gaseous NbMe3, name: trimethylniobium
functional: ωB97M-V//ωB97X-D3(BJ)
Nb(4d) character of the hole left by vertical ionisation: 91 %
H(1s) character of the hole left by vertical ionisation: 6 %
√⟨r²⟩ of the orbital emptied upon vertical ionization: 1.3 angstrom